compound & space group & case & functional & average DOS within approximately ±0.2 eV of the Fermi level [states/eV per atom] \\
\hline
TaPd & P4/mmm & (110) surface, 3.9 Å film & r²SCAN+SOC & 0.963 \\